{"formula": "α-PbO2-type SnO2", "sg": "Pbcn", "case": "+2.4% uniaxial strain along [001]", "expt.": "unstrained SnO2 (rutile, P42/mnm): refractive index = 2.006", "xc": "LAK", "energy at which optical absorption first reaches 10 per micrometre [eV]": 4.419, "R(589 nm) [%]": 10.98, "real part of the complex refractive index at 589 nm": 1.991, "optical constant k at λ = 589 nm": 0.000, "real part of the complex refractive index at 193 nm": 2.169, "optical constant k at λ = 193 nm": 0.461}